With r²SCAN on HSE06 geometries, we obtain for S on As's site next to interstitial H in zinc-blende GaAs (space group F-43m) (charge +1, spin 1/2, about C3v symmetry, nucleus: As with 4 Ga at 2.42 to 2.46 Å, 3.64 Å from the atom with the most spin, mean of 3 alike) (remark: this charge is never the stable one; the isotropic part lacks core polarization; in a test radical the isotropic part was over 25% off the all-electron value) an isotropic ⁷⁵As hyperfine coupling a of 11.7 MHz and an axial ⁷⁵As hyperfine coupling b (A∥ = a + 2b) of 0.78 MHz.